Simulation summary

[CHGNet 0.3.0 (machine-learned potential)] ordered Mo0.5W0.5O3 in P4mm (remark: doubtful: the cell and its end members may not have kept one structure): formation energy referenced to the P4/nmm phases of WO3 and MoO3 = 1.368 meV/atom